Calculated properties

rev-vdW-DF2 gives atomic hydrogen adsorbed on the Al-terminated (100) surface of RuAl with 22.3 preadsorbed oxygen atoms per nm² (1.07 nm² cell) (remark: this method missed its lab check on clean surfaces; the surface itself rearranges; may include a further rebuilding of the surface) a H₂(g)-referenced formation energy of -0.02 eV. RPBE//rev-vdW-DF2 predicts that SiH₃SiH₂ on the Si-terminated tetragonal MoSi₂(112) surface at an initial F coverage of 14.5 atoms/nm² (1.24 nm² cell) (remark: the same calculation in rev-vdW-DF2 missed its lab check on clean surfaces; the surface itself rearranges; the layer rearranges into a higher form than its reference, and a lower one may exist; an adsorbed state may be short-lived; the layer has a lower arrangement that the search missed; may include a further rebuilding of the surface) has an energy of formation from SiH₄(g) and H₂(g) of 1.11 eV and a change in adsorbate binding energy from the clean surface (positive = weakened, negative = strengthened) of 1.48 eV. HISS gives a missing oxygen atom near the interface of o-HfO₂(100) on a-SiO₂ (5.7 Å into the orthorhombic HfO2 from interface 2, at a site bonded to 3 Hf, Fermi level at the VBM of orthorhombic HfO2, against O2 molecules) (remark: one site in one model; not checked against measurements) an E_f (q = +1) of 2.29 eV, an E_f (q = 0) of 7.05 eV, an E_f (q = -1) of 13.18 eV and an E_f (q = -2) of 19.26 eV. RPBE//rev-vdW-DF2 predicts that CH3CH2O adsorbed on Ru(0001) precovered with 1.3 hfac per nm² (1.59 nm² cell, hfac: hexafluoroacetylacetonate) (remark: the same calculation in rev-vdW-DF2 missed its lab check on clean surfaces) has a formation energy (gas-phase references: CH₄, H₂O, H₂) of 1.66 eV. r²SCAN+rVV10//rev-vdW-DF2 predicts that SiH₃SiH₂ on the Si-terminated tetragonal WSi₂(112) surface at an initial O coverage of 12.9 atoms/nm² (1.24 nm² cell) (remark: the same calculation in rev-vdW-DF2 missed its lab check on clean surfaces; the surface itself rearranges; may include a further rebuilding of the surface) has an energy of formation from SiH₄(g) and H₂(g) of -0.23 eV and a change in adsorbate binding energy from the clean surface (positive = weakened, negative = strengthened) of 0.78 eV. HSE06+D3(BJ) predicts that an O vacancy near the interface of amorphous SiO₂ on one-layer MoS₂ (6.5 Å into the amorphous SiO2 from interface 2, at a site bonded to 2 Si, Fermi level at the VBM of monolayer MoS2, against O2 molecules) (remark: one site in one model; includes a wider rearrangement of the stack; not checked against measurements) has an E_f (q = +2) of 6.74 eV. optB88-vdW//rev-vdW-DF2 gives AlHBr adsorbed on Al-terminated D023-ZrAl₃(110) (remark: the same calculation in rev-vdW-DF2 missed its lab check) a formation energy from bulk Al and gaseous HBr of -2.04 eV. optB88-vdW//rev-vdW-DF2 gives COOH adsorbed on Mo(110) already carrying 2.7 N(CH₃)₂ adsorbates per square nanometre (1.12 nm² cell) (remark: the same calculation in rev-vdW-DF2 missed its lab check on clean surfaces) a formation energy (gas-phase references: H₂O, CH₄, H₂) of 0.39 eV and a change in adsorbate binding energy from the clean surface (positive = weakened, negative = strengthened) of -0.12 eV. rev-vdW-DF2 predicts that Rh(100) with adsorbed CH₃C (remark: this method missed its lab check) has an energy of formation from CH₄(g) and H₂(g) of 0.75 eV. HISS gives near-interface Ga_As in the pseudomorphic In₀.₅Ga₀.₅As/InP(001) heterostructure (9.6 Å into the In0.5Ga0.5As from interface 2, at a site bonded to 2 Ga + 2 In, Fermi level at the VBM of In0.5Ga0.5As, against α-Ga and grey As) (remark: one site in one model; a hybrid's energy for a metal is a doubtful reference; not checked against measurements) an E_f (q = 0) of 2.42 eV, an E_f (q = -1) of 2.97 eV and an E_f (q = -2) of 3.90 eV. HSE06 hybrid DFT predicts that interstitial O atom in the vicinity of the a-Hf₀.₅Zr₀.₅O₂/a-SiO₂ interface (1.2 Å into the amorphous Hf0.5Zr0.5O2 from interface 1, bonded to 3 Zr at charge +1, bonded to 3 Zr at charge -2, Fermi level at the VBM of amorphous Hf0.5Zr0.5O2, against O2 molecules) (remark: one site in one model; includes a wider rearrangement of the stack; the defect moves or rebonds away from this site; not converged with the cell's size; not checked against measurements) has an E_f (q = +1) of 1.08 eV and an E_f (q = 0) of 1.17 eV. HISS gives an O vacancy near the interface in Al₂O₃/SiO₂/Si(001) (0.9 Å into the amorphous SiO2 from interface 4, the lower (001) face of Si against SiO2, at a site bonded to 2 Si, Fermi level at the VBM of Si, against O2 molecules) (remark: one site in one model; includes a wider rearrangement of the stack; not checked against measurements) an E_f (q = +2) of 6.73 eV. HSE06 hybrid DFT predicts that H interstitial near the m-ZrO₂(001)/a-SiO₂ interface (0.1 Å into the amorphous SiO2 from interface 1, bonded to 1 O at charge +1, bonded to 1 Si + 1 Zr at charge -1, Fermi level at the VBM of monoclinic ZrO2, against H2 molecules) (remark: one site in one model; not checked against measurements) has an E_f (q = +1) of -3.67 eV and an E_f (q = -1) of 5.26 eV. r2SCAN meta-GGA predicts that interstitial O atom in the vicinity of the a-SiO₂/a-InGaZnO₄ interface (5.7 Å into the amorphous InGaZnO4 from interface 1, bonded to 1 In + 1 O + 1 Zn at charge +2, bonded to 2 Ga + 1 In + 1 Zn at charge -2, Fermi level at the VBM of amorphous InGaZnO4, against O2 molecules) (remark: one site in one model; the defect moves or rebonds away from this site; not checked against measurements) has an E_f (q = 0) of 1.12 eV and an E_f (q = -1) of 2.40 eV. HSE06 (relaxed in HSE06) gives fluorine interstitial defect in a-Ga-Zn-O, Ga/Zn = 2/1 (at a site where it rests at charge -1 as a fluoride ion, with F bonded to Ga at 1.89 Å, Zn at 2.16 Å, Fermi level at the conduction band minimum, against ½F2) (remark: a learned potential made the glass; not checked against measurements; one site in one model) an E_f (q = -1) of -3.31 eV. optB88-vdW//rev-vdW-DF2 predicts that atomic H adsorbed on Si-terminated IrSi(011) (axes b < a < c) precovered with 15.3 Si per nm² (1.57 nm² cell) (remark: the same calculation in rev-vdW-DF2 missed its lab check on clean surfaces; the surface itself rearranges; the layer is metastable) has a H₂(g)-referenced formation energy of -0.93 eV and a change in adsorbate binding energy from the clean surface (positive = weakened, negative = strengthened) of -0.64 eV. RPBE//rev-vdW-DF2 predicts that Ir(100) with adsorbed CH₂CCH(CH₂)O (remark: the same calculation in rev-vdW-DF2 missed its lab check) has a formation energy (gas-phase references: CH₄, H₂O, H₂) of 5.10 eV. HISS gives a missing arsenic atom near the interface of In₀.₅Al₀.₅As coherently grown on In₀.₅Ga₀.₅As(001) (8.1 Å into the In0.5Al0.5As from interface 2, at a site bonded to 2 Al + 2 In, Fermi level at the VBM of In0.5Ga0.5As, against grey As) (remark: one site in one model; not checked against measurements) an E_f (q = +1) of 2.83 eV, an E_f (q = 0) of 3.91 eV and an E_f (q = -1) of 4.90 eV. HISS gives As at the Ga site near the cation-terminated In₀.₅Ga₀.₅As(001) interface with Al₂O₃ on top (9.3 Å into the In0.5Ga0.5As from interface 2, the lower cation-terminated (001) face of In0.5Ga0.5As against Al2O3, at a site bonded to 4 As, Fermi level at the VBM of In0.5Ga0.5As, against grey As and α-Ga) (remark: one site in one model; a hybrid's energy for a metal is a doubtful reference; not checked against measurements) an E_f (q = +2) of 1.60 eV, an E_f (q = +1) of 1.88 eV and an E_f (q = 0) of 2.50 eV. r2SCAN meta-GGA predicts that a neutral Si-site vacancy in ZrSi₂ in Cmcm (rich limits set by the pure elements or spontaneous vacancies, ignoring other compounds) (remark: not checked against measurements) has an E_f (Zr-rich) of 0.00 eV and an E_f (Si-rich) of 0.79 eV. r²SCAN+rVV10//rev-vdW-DF2 predicts that H* on Ni-terminated delta-Ni₂Si(100), axes b < a < c, pre-covered by 2.9 PF₃*/nm² (1.05 nm² cell) (remark: the same calculation in rev-vdW-DF2 missed its lab check on clean surfaces) has a H₂(g)-referenced formation energy of -0.39 eV and a change in adsorbate binding energy from the clean surface (positive = weakened, negative = strengthened) of -0.05 eV. rev-vdW-DF2 predicts that Al(CH3CH(CH2)CH3)(dmap) adsorbed on Al/Cu-terminated η2-CuAl(001) (axes b < c < a) (dmap: 1-dimethylamino-2-propoxide) (remark: this method missed its lab check) has a reaction energy of formation from solid aluminum and the gases CH₄, H₂O, NH₃ and H₂ of 3.80 eV. optB88-vdW//rev-vdW-DF2 gives Me-amd adsorbed on Al/Cu-terminated θ-CuAl2(101) (Me-amd: N,N'-dimethylacetamidinate) (remark: the same calculation in rev-vdW-DF2 missed its lab check) a formation energy (gas-phase references: CH₄, NH₃, H₂) of 2.67 eV. HISS predicts that an O vacancy in amorphous In-Mg-Zn oxide (In:Mg:Zn = 3:1:2) (mean over sites, Fermi level at the conduction band minimum, against ½O2) (remark: a learned potential made the glass; not checked against measurements) has an E_f (q = +2) of 3.34 eV.